DFT results

compound; space group; system; method; remark; surface energy [J/m2]
(11-1) monoclinic Pd2TiO6 surface; P2/m; -; DFT-r2SCAN; may be polar; 1.38
(001) tetragonal Cu2MgSiTe4 surface; I-42m; -; DFT-r2SCAN; -; 0.32
CoPd3S4; P42/m; (101) surface; DFT-PBEsol; -; 0.85
Cr4Co7Ga3; R-3m; (0001) surface; DFT-r2SCAN; -; 2.53
Cs2LaF5; Cmcm; (111) surface; DFT-r2SCAN; -; 0.25
Ba3Cd2Sc2As2O5; I4/mmm; (001) surface; DFT-r2SCAN; may be polar; 0.94
(001) monoclinic Sr4Ru2TeO12 surface; C2/m; -; DFT-r2SCAN; -; 0.67
(01-12) trigonal Mg3Sb2 surface; P-3m1; -; DFT-r2SCAN; -; 0.44
Fe6CoPt2; I4/mmm; (103) surface; DFT-r2SCAN; -; 2.25
(100) cubic TaFe2 surface; Fd-3m; -; DFT-r2SCAN; -; 3.04
(100) monoclinic Ba3B19O7 surface; C2; -; DFT-r2SCAN; -; 0.59
(121) orthorhombic MnFe2O4 surface; Imma; -; r2SCAN+U; may be polar; 1.17